With LDA, we obtain for In2GaAlP4 (P-4m2) (+1% biaxial strain in the (001) plane) a hole mass (harmonic mean over directions) of 0.193 m_e. With MACE-MPA-0 (machine-learned potential), we obtain for CdHgPBr (Pmm2) (+1% uniaxial strain along [010]) a lowest optical phonon at the zone centre (negative if imaginary) of 47.23 cm⁻¹. Calculations on Ag2CoAl (P3m1) (at 2.5 GPa) with rev-vdW-DF2 (remark: doubtful) yield a mean Fermi velocity of 3.779 10⁵ m/s. With PBEsol, we obtain for ZnC2Se2 (No. 7) (at 2 gigapascals) a volume of 14.6 Å³ per atom. With r²SCAN, we obtain for Ba2PbSnO6 (No. 123) a density of 7.710 g/cm³, a mean distance to the nearest neighbour of 2.255 Å, a lattice constant a of 4.215 Å, a lattice constant c of 8.445 Å and a mean distance from the Pb site to its 6 nearest neighbours of 2.133 Å. Calculations on InGaPAs (No. 156) with PBEsol yield a volume of 24.0 Å³ per atom. With PBEsol, we obtain for K3TaNb2O9 (No. 65) (uniaxial strain ε = -1% along [010]) a longest distance from Nb to its first shell of neighbours of 1.996 Å and a mean transverse strain of 0.271 %. Calculations on 2H graphite (C) (+2.25% shear deformation between [1-100] and [11-20]) with GFN1-xTB (tight binding) yield a lowest optical phonon at the zone centre (negative if imaginary) of 20.98 cm⁻¹. With SCAN, we obtain for PdNiGe (No. 129) (remark: doubtful) a density of states within about 0.2 eV of the Fermi level of 0.143 states/eV per atom. With PET-OMat-S (machine-learned potential), we obtain for TaN (No. 194) a shear modulus (Hill average) of 184.0 GPa, a Young's modulus (Hill average) of 465.1 GPa, an energy relative to the P-62m structure of 231.1 meV/atom, a Poisson's ratio (Hill average) of 0.264, a longitudinal speed of sound in a polycrystal of 6.218 km/s and a transverse speed of sound in a polycrystal of 3.523 km/s. In the lab, TaN (hexagonal) shows a Young's modulus of 590 GPa. Calculations on CdI2-type HfS2 (ε_biax = +1% in the (0001) plane) with PET-OMat-S+D3(BJ) (machine-learned potential) yield a lowest optical phonon at the zone centre (negative if imaginary) of 141.8 cm⁻¹. With MACE-MPA-0 (machine-learned potential), we obtain for MgCd3S4 (R3m) (+0.8% uniaxial strain along [0001]) an energy relative to the unstrained cell of 0.324 meV/atom and a uniaxial stress, positive in tension of 0.518 GPa.